CaBi2ZrO6 (space group R-3) / SG4 / volume: 15.1 Å^3/atom
Sn2ZnCoO6 (space group R3, no. 146) / rigid-ion Morse (force field) / lowest ω_opt(Γ) (< 0 if imaginary): 130.8 cm⁻¹
TiP4 (space group C2/m, no. 12) / PET-OMat-S (machine-learned potential) / lowest ω_opt(Γ) (< 0 if imaginary): 115.5 cm⁻¹
Ga6In2Se7S (space group P3m1, no. 156), -0.5% biaxial strain parallel to (0001) / CAM-B3LYP / computed Eg^dir: 4.103 eV